| Formula | Symmetry | Method | Calculated band gap [eV] |
|---|---|---|---|
| FeCoNi2B2 | Fmm2 | DFT (LDA) | 0.00 |